[revTPSS] MgLaPtAu (space group R3m): electronic density of states near the Fermi level (within about 0.2 eV) = 0.456 states/eV per atom, mean magnitude of the group velocity on the Fermi surface = 5.873 10⁵ m/s
[WC] YMoC₂ (space group P6₃/mmc), on the lattice of ScMoC2: electronic density of states near the Fermi level (within about 0.2 eV) = 0.410 states/eV per atom
[hybrid DFT (HSE06)] PtCuAl₆ (space group P4/mmm): electronic density of states near the Fermi level (within about 0.2 eV) = 0.327 states/eV per atom
[rev-vdW-DF2] LaCuSb (space group P6̄m2), on the lattice of LaPtSb: electronic density of states near the Fermi level (within about 0.2 eV) = 0.869 states/eV per atom, mean magnitude of the group velocity on the Fermi surface = 2.996 10⁵ m/s
[OFR2] niobium trialuminide (space group P4/mmm): electronic density of states near the Fermi level (within about 0.2 eV) = 0.438 states/eV per atom, mean magnitude of the group velocity on the Fermi surface = 5.751 10⁵ m/s
[hybrid DFT (HSE06)] TaMoAs2 (space group Imm2), +1% biaxial strain in the (100) plane: electronic density of states near the Fermi level (within about 0.2 eV) = 0.273 states/eV per atom, mean magnitude of the group velocity on the Fermi surface = 5.714 10⁵ m/s
[HISS+SOC] Ir2GeSb (space group Pmc21): electronic density of states near the Fermi level (within about 0.2 eV) = 0.119 states/eV per atom
[MS2] CaZn₂In (space group P4/mmm), on the lattice of CaAu2In: electronic density of states near the Fermi level (within about 0.2 eV) = 0.502 states/eV per atom, mean magnitude of the group velocity on the Fermi surface = 8.143 10⁵ m/s
[DFT (PBEsol)] CaY₂AlO (space group P4/mmm): electronic density of states near the Fermi level (within about 0.2 eV) = 0.406 states/eV per atom, GH = 57.44 GPa, Young's modulus E in the Hill approximation = 138.9 GPa, C11 = 163.9 GPa, C12 = 48.94 GPa, C13 = 38.10 GPa
[r²SCAN+SOC] NbVPd2 (space group P4/mmm): electronic density of states near the Fermi level (within about 0.2 eV) = 0.863 states/eV per atom
[optB88-vdW] WC-type molybdenum monophosphide, +1% biaxial strain in the (0001) plane: electronic density of states near the Fermi level (within about 0.2 eV) = 0.449 states/eV per atom, mean magnitude of the group velocity on the Fermi surface = 5.522 10⁵ m/s, Drude plasma energy ħω_p averaged over directions = 5.182 eV, intraband plasma energy for polarisation parallel to the basal plane = 4.924 eV, intraband plasma energy for polarisation parallel to the c axis = 5.661 eV, orientation-averaged ρλ product = 11.45 10⁻¹⁶ Ω m²
[OFR2] Ba₂Ga (space group I4/mcm): electronic density of states near the Fermi level (within about 0.2 eV) = 0.968 states/eV per atom
[WC] Mn₂Bi (space group P4/nmm) (remark: not the ground state): electronic density of states near the Fermi level (within about 0.2 eV) = 0.733 states/eV per atom, spin polarisation near the Fermi level = -26.58 %, largest local magnetic moment (spin contribution) = 3.675 μB
[rMS-RPBEl] Hf₂NiGa₃ (space group R3̄m): electronic density of states near the Fermi level (within about 0.2 eV) = 0.759 states/eV per atom
[HSE03] IrPt₃Rh₄ (space group R3̄m), at 4.5 GPa: electronic density of states near the Fermi level (within about 0.2 eV) = 1.230 states/eV per atom
[TM] CuIn2 (space group I4/mcm), on the lattice of AuIn2: electronic density of states near the Fermi level (within about 0.2 eV) = 0.398 states/eV per atom